First-principles data

* gaseous SbH2(NHtBu)⁻, doublet, anion of: (tert-butylamido)dihydridoantimony: ωB97X-D3(BJ) (remark: the ion is at best metastable) Hirshfeld charge on Sb -0.22 e, least positive Hirshfeld partial charge on a single terminal hydrogen at the antimony center -0.18 e, most positive Hirshfeld partial charge on a single terminal H at the Sb centre -0.10 e, Hirshfeld charge on the t-butylamido ligand -0.50 e, Sb Hirshfeld spin population 0.61, lowest Hirshfeld spin on a single terminal H at the Sb centre 0.01